First-principles data

Compound  Symmetry  Theory  Calculated smallest direct gap [eV]
tetragonal barium magnesium oxide BaMgO₂  P4/nmm  HISS  5.005